Task: estimate the r2SCAN meta-GGA result for an ordered substitutional alloy with Au occupying 1/16 of the Mo sites in Mo (Im-3m) (Mo15Au cell in Pm-3m, no net charge) (remark: good to about 1 Å³).
Answer: volume change per Au atom (from the pure host) 1.9 Å³